Simulation summary

We ran r²SCAN ΔSCF on r²SCAN+rVV10 geometries on a surface O atom (bonded to 2 Hf, and to Mo of the adsorbate; 0.1 Å above the adsorbate-free surface's top heavy atom) beside intact adsorbed MoOCl4 on clean monoclinic HfO<sub>2</sub>(-111) surface (adsorbed at an areal density of 0.76/nm²) (remark: its lab check passed, but had no case like this) and found that its core-level O 1s binding energy (from the vacuum level of the adsorbate-free surface, calibrated to one measured line) is 536.24 eV, its core-level O 1s binding-energy shift (relative to the substrate's own line) is 0.75 eV, its initial-state part of the O 1s shift (relative to the substrate's own line) is 1.07 eV and its final-state (screening) part of the O 1s shift (relative to the substrate's own line) is -0.32 eV.
When a surface O atom (bonded to H and Zn; accepting an H bond from O; 0.6 Å above the adsorbate-free surface's top heavy atom) beside the adsorbed product of the step O-H* + ZrCp(NMe2)3 → O-Zr(C5H5)(NMe2)2* + HNMe2 on hydroxylated wurtzite ZnO(0001), with 5.6 bridging OH per nm² (coverage 0.92 per nm²) is calculated with r²SCAN ΔSCF on r²SCAN+rVV10 geometries (remark: its lab check passed, but had no case like this; the slab has an unscreened polarization field; the slab's own field lowers the top's lines by roughly 0.2 eV against the substrate's; the product may have lower forms), the core-level O 1s binding energy (from the vacuum level of the adsorbate-free surface, calibrated to one measured line) is 533.76 eV, the core-level O 1s binding-energy shift (relative to the substrate's own line) is 0.49 eV and the initial-state part of the O 1s shift (relative to the substrate's own line) is -0.61 eV.
When an O atom (in C11H20O2; bonded to C, and to Si of the surface; accepting an H bond from O) of reacted 2,2,6,6-tetramethyl-3,5-heptanedione (enol) (turned into C12H23O2 (with CH3 from the slab, on Si)) on a-SiO<sub>2</sub> with 2.1 OSiMe3/nm² and 2.1 OH/nm² (adsorbed at an areal density of 0.69/nm²) is calculated with HSE06 ΔSCF on r²SCAN+rVV10 geometries (remark: its lab check passed, but had no case like this; one small patch, and a learned potential made the glass; the surface is metastable, as it has a lower form; other products may be lower), the core-level O 1s binding energy (from the vacuum level of the adsorbate-free surface, calibrated to one measured line) is 536.49 eV and the core-level O 1s binding-energy shift (relative to the substrate's own line) is -1.06 eV.